DFT results

YGd3O6 in R-3, no. 148 by DFT (r2SCAN) -> formation energy -3.74 eV/atom